We ran PBEsol on the (100) surface of Ca2AlF8 in C2/m (4.4 Å film) and found that its surface energy is 0.63 J/m2.